{"compound": "the second transition state in the aqueous cleavage of the In-N bond of InF2(H2O)-NHIn(OH)2(H2O) (a cluster model of InN) by H2O2 (keeping its O-O bond)", "system": "3 further explicit waters, etchant at 1 mol/L, a path on which the metal first binds the new group; at this point: In-N breaks and 2 H transfers", "method": "B3LYP-D4/C-PCM", "d(In–N) for the bond to the leaving group [Å]": 2.997, "magnitude of the imaginary vibrational frequency [1/cm]": 158}